Computed values

At the mBEEF level, the (11$\bar{2}$0) surface of TiTa$_6$Nb$_2$ (P$\bar{3}$m1, #164) (9.2 Å thick film) (remark: doubtful) shows an electronic DOS in a window of about ±0.2 eV centered on the Fermi energy of 1.446 states/eV per atom. At the r²SCAN+SOC level, the (11-20) surface of Mg2HgZn2Se5 (R3m) (6.2 Å film) (remark: doubtful: it includes the strain energy of another functional's geometry) shows a specific surface energy of 0.42 J/m^2. At the optPBE-vdW level, the V$_{\mathrm{Y}}^{0}$ defect in Y$_2$Ni$_2$O$_7$ (Fd$\bar{3}$m, #227) (calculated in a cell of 44 atoms) shows a cell spin magnetic moment of 3 Bohr magnetons and a maximum local spin moment of 0.348 Bohr magnetons. At the r²SCAN+D3(BJ)-ATM level, Nb substituting for Si in thortveitite (Sc2Si2O7) (C2/m) (1 in 8) shows a ΔE$_{sub}$ of 2.74 eV. At the r2SCAN meta-GGA level, a neutral Ge vacancy (site 2 of 6) in Ge2SiC (Pm) (24-atom cell) shows an electronic DOS in a window of about ±0.4 eV centered on the Fermi energy of 0.136 states/eV per atom. According to DFT (PBEsol), Cu$_2$Fe$_3$Al$_3$ (Immm, #71) has a total magnetic moment per atom of 0.40 μ_B/atom. According to MACE-MPA-0 (machine-learned potential), MnNi$_4$Si$_4$Ge$_2$ (C2, #5) has a transverse acoustic velocity v$_T$ in polycrystalline form of 2.835 km/s and an elastic Debye temperature θ$_D$ of 392.1 K. According to r²SCAN+SOC, the I$_{\mathrm{Br}}$ defect in Ag$_3$Br$_2$Cl$_2$ (P$\bar{1}$, #2) (site fraction 1/10) (remark: doubtful: it includes the strain energy of another functional's geometry) has a ΔE$_{sub}$ of 0.27 eV. According to HSE06 hybrid DFT, the Cd$_{\mathrm{Zn}}$ defect in LiZn$_2$GaS$_4$ (I$\bar{4}$2m, #121) (site fraction 1/8) (remark: doubtful: it includes the strain energy of another functional's geometry) has a ΔE$_{sub}$ of 0.46 eV. At the DFT-LDA level, the (010) surface of Cd4S3Se (C2/m) (7.7 Å film) (remark: doubtful: the gap is so narrow that the bands may be crossed or inverted) shows a calculated E$_g$ of 0.07 eV. At the HISS level, the (11-20) surface of FeIr2Pd (R3m) (4.0 Å film) (remark: doubtful: it includes the strain energy of another functional's geometry) shows a specific surface energy of 2.24 J/m^2. At the MS-B86bl level, the Ag$_{\mathrm{Au}}$ defect (4-fold site) in BaAu$_3$Ge (C2/m, #12) (site fraction 1/18) shows an electronic DOS in a window of about ±0.4 eV centered on the Fermi energy of 0.367 states/eV per atom. At the BEEF-vdW level, Ir12Co2Ru (I4/m) (remark: doubtful: it includes the strain energy of another functional's geometry) shows a mixing enthalpy with respect to I4/m Ir$_4$Co and I4/m Ir$_4$Ru of 4.505 meV/atom. According to DFT-LDA, the Ga$_{\mathrm{Al}}^{0}$ defect in ScTiCu$_4$GaAl (P4/mmm, #123) (32-atom supercell, referenced to the pure elements) (remark: doubtful: it includes the strain energy of another functional's geometry) has a formation energy of 0.23 eV. According to r2SCAN meta-GGA, a neutral Zn vacancy (5-fold site) in Ca2Cu4Zn3Al (P-4m2) (30-atom cell) has a mean radial shift ⟨Δr⟩ of the defect's first neighbours (negative if inward) of -0.143 angstrom and a max. displacement of host atoms of 0.255 angstrom. At the HSE06 hybrid DFT level, Mn$_2$Pd$_3$Ag$_4$Au$_2$ (C2/m, #12) (remark: doubtful: it includes the strain energy of another functional's geometry) shows a formation energy of -0.26 eV per atom.